Calculated properties

Within r2SCAN+rVV10, a T-phase (P42/nmc) ZrO₂ (100) film with 16 layers of metal ions and vacuum on both sides (indexed on a 3.6 × 3.6 × 5.2 Å cell, bare) (remark: not checked against measurements) is found to have a tensile (+) or compressive (−) surface stress along the cell's 5.20 Å axis of -4.19 N/m, a tension-positive surface stress at right angles to the cell's 5.20 Å side of 7.83 N/m and a magnitude of the shear component of the surface stress along the 5.20 Å axis of 0.04 N/m.